Calculated properties

otherwise hydrogen-terminated Si(110) surface, band of the bend of SiH bonded to Ge and two Si (mixed with the bend of SiH bonded to three Si; 2 modes per cell) at the reacting site after the step SiHCl3(g) → SiHCl2* + Cl* (at two bonded surface atoms (bare Ge and bare Ge)), 1.3 nm² per periodic cell | GGA-PBEsol (remark: not checked against measurements; the product may have lower forms) | integrated IR absorption intensity per cell, polarised along the surface normal: 1.6 km/mol
a-SiO₂ with 4.1 F atoms/nm², etch step (*O)SiF3 + NF3(g) → *ONF2 + SiF4(g) (NF3 breaking the last Si-O back bond; once the site has reacted with 1 HF), scission of the 1.61 Å bond at the Si with starting bonds Si-F 1.56, 1.57, 1.57 Å and Si-O 1.61 Å, in-plane cell area 1.45 nm² | r2SCAN+rVV10 (remark: one edge is a state of the slab's back; one patch of a glass that a learned potential made; one site of one small amorphous model; the surface is metastable, as it has a lower form) | vacuum-referenced energy of the slab's lowest unoccupied state after reaction and desorption of any volatile product: -2.49 eV
monoclinic hafnium oxide (space group P2₁/c, No. 14), substitutional Sc on the Hf site neighboring Cu at an interstitial site (Sc_{Hf}–Cuᵢ), charge 0, atom: Cu with 5 O at 2.00 to 2.25 Å, 1 Sc at 2.44 Å and 2 Hf at 2.65 to 2.82 Å, part of the defect | r2SCAN ΔSCF (remark: such values missed their lab check, which had only other elements) | Cu 2p XPS chemical shift vs. Cu on the Hf site (q = -3): 2.50 eV | Cu 2p BE shift due to initial-state effects, relative to the Cu-on-Hf defect at q = -3: 2.71 eV | final-state contribution to the Cu 2p core-level shift relative to Cu on the Hf site in charge state -3: -0.21 eV
an adlayer of NO on Rh(100), 1.16 nm² cell | rev-vdW-DF2 | electron work function at a surface coverage of 6.9 nm⁻²: 5.92 eV | mean Bader partial charge summed over each adsorbate, at 6.9 adsorbates per square nanometer: -0.33 e | electron work function at a surface coverage of 8.6 nm⁻²: 6.05 eV | mean Bader partial charge summed over each adsorbate, at 8.6 adsorbates per square nanometer: -0.33 e | electron work function at a surface coverage of 10.3 nm⁻²: 6.08 eV | mean Bader partial charge summed over each adsorbate, at 10.3 adsorbates per square nanometer: -0.32 e